According to r²SCAN, an In atom (neighbours O at 2.14, 2.14, 2.15, 2.17 and 2.25 Å; nearest metal In at 3.19 Å; 4.31 Å from the defect) at an O vacancy holding one H (charge 0; as H on metal; the missing O was bonded to 1 In, 1 Ga and 1 Zn; nearest metals Ga at 1.8 Å, In at 2.0 Å, Zn at 2.5 Å, Zn at 2.8 Å and Ga at 3.6 Å) in amorphous InGaZnO4 (a-InGaZnO4) (remark: a learned potential made the glass; it may ionize in a larger cell; this form is never the stable one in HSE06) has a s-orbital spin population in the atom's PAW sphere of 0.003 electrons, a p-orbital spin population in the atom's PAW sphere of 0.001 electrons and a d-projected spin population within the atomic PAW sphere of 0.000 electrons.